First-principles data

* decomposition of adsorbed Ru(CO)₄ to adsorbed Ru(CO)₃ and adsorbed CO on Ru(0001) with 7.9 preadsorbed O atoms per nm², supercell area of 1.02 nm²: rev-vdW-DF2 Ru-O distance in the transition state (breaking bond) 2.93 Å, magnitude of the transition state's imaginary frequency (rigid slab) 66 cm-1, net Bader charge on the adsorbate in the transition state -0.22 e, zero-point correction to the forward barrier -0.01 eV